Calculated properties

Task: estimate the rev-vdW-DF2 result for the step in which adsorbed CCC(CH₃)CO and adsorbed O react to give adsorbed CCC(CH₂)CO and adsorbed OH on Ru(10-15).
Answer: transition-state C–H bond length for the bond being broken 1.45 Å, forming H-O bond distance at the TS 1.32 Å, magnitude of the TS imaginary frequency with the slab atoms held fixed 1573 cm⁻¹, q_Bader(ads) at the TS -2.04 e and ΔZPE‡ (forward) -0.16 eV

Q: What does rev-vdW-DF2 give for cyclo[CH₂CH₂CH₂CH₂CH₂CH₂]* → cyclo[CH₂CH₂CH₂CH₂CH₂CH]* + H* on Mo(110)?
A: The transition-state C–H bond length for the bond being broken is 1.61 Å, the magnitude of the TS imaginary frequency with the slab atoms held fixed is 966 cm⁻¹, the q_Bader(ads) at the TS is -0.41 e and the ΔZPE‡ (forward) is -0.17 eV.

Q: What does rev-vdW-DF2 give for the reaction Ir(acac)3* → Ir(CH3C(O)CC(CH3)O)(acac)2* + H* on Ir(111) precovered with 23.6 B per nm² (1.61 nm² cell, acac: acetylacetonate) (remark: the search may have missed a lower arrangement of the layer)?
A: The transition-state C–H bond length for the bond being broken is 1.56 Å, the magnitude of the TS imaginary frequency with the slab atoms held fixed is 1173 cm⁻¹, the q_Bader(ads) at the TS is -0.28 e and the ΔZPE‡ (forward) is -0.13 eV.